Simulation summary

crystal  system  theory  result
[Hf(O2)(OH)3(H2O)2]⁻ in aqueous solution  distorted pentagonal bipyramidal, singlet, ligand bound by 2 O; ligand, in any protonation state: peroxide  ωB97M-V/SMD//B3LYP-D4 with no outer waters  lowest Wiberg bond order from Hf to the ligand's O 0.60; highest Wiberg bond order from Hf to the ligand's O 0.64; WBI_min(Hf–OH) 0.67; WBI_max(Hf–OH) 0.70; WBI_min(Hf–OH2) 0.25; largest Hf–water Wiberg bond order 0.26
Hf(HO2)2(O2)(OH)2²⁻ (aq)  distorted pentagonal bipyramidal, singlet, ligand bound by 4 O and 1 OH, protonated at O and coordinated O; ligand, in any protonation state: peroxide  ωB97M-V/SMD//B3LYP-D4 with no outer waters  lowest Wiberg bond order from Hf to the ligand's O 0.51; highest Wiberg bond order from Hf to the ligand's O 0.63; Wiberg bond order from Hf to the ligand's OH 0.21; WBI_min(Hf–OH) 0.57; WBI_max(Hf–OH) 0.70